r2SCAN+rVV10 predicts that Pt(MeCp)Me3 adsorbed on θ-TaN(0001), with a full layer of NH in the places of the next N (coverage 1.12 per nm², intact) (remark: an idealized termination) has a shortest adsorbate-surface H(ads)···Ta(surf) contact (non-bonded) of 3.23 Å.